Computed values

Calculations on MgSr2P2 (space group Cmc21) with HSE06+SOC yield an intrinsic Seebeck coefficient at 900 K with DOS scattering of -1013 uV/K. With r2SCAN+SOC, we obtain for Mo3WSe8 (space group P-6m2) (remark: The undoped crystal's own electrons and holes change the coefficient by 10 μV/K or more up to 10¹⁸ per cm³ at 900 K, and the second set's often at heavier doping and lower temperature too. Those values hang on the gap, and on giving electrons and holes the same relaxation time. r2SCAN usually makes a gap too narrow) an intrinsic Seebeck coefficient at 600 K with DOS scattering of 401 uV/K and an intrinsic Seebeck coefficient at 900 K with DOS scattering of 340 uV/K. With HSE06+SOC, we obtain for Ta3AlC2 (space group P63/mmc) an intrinsic Seebeck coefficient at 300 K with DOS scattering of -8 uV/K. Calculations on TlLuTe2 (space group R-3m) with r2SCAN+SOC (remark: The undoped crystal's own electrons and holes change the coefficient by 10 μV/K or more up to 10¹⁸ per cm³ at 900 K, and the second set's often at heavier doping and lower temperature too. Those values hang on the gap, and on giving electrons and holes the same relaxation time. r2SCAN usually makes a gap too narrow. HSE06 gives these bands a gap of 0.79 eV) yield an intrinsic Seebeck coefficient at 300 K with DOS scattering of 1018 uV/K. With HSE06+SOC, we obtain for AsSeI (space group P21/c) an intrinsic Seebeck coefficient at 900 K with DOS scattering of -867 uV/K. Calculations on BaLaAuS3 (space group Cmcm) with r2SCAN+SOC yield an intrinsic Seebeck coefficient at 900 K with DOS scattering of -630 uV/K. Calculations on MoS2 (molybdenum disulfide) (space group P63/mmc) with r2SCAN+SOC yield an intrinsic Seebeck coefficient at 600 K with DOS scattering of 659 uV/K. With r2SCAN+SOC, we obtain for Sn2BaS5 (space group Pccn) an intrinsic Seebeck coefficient at 900 K with DOS scattering of -1045 uV/K.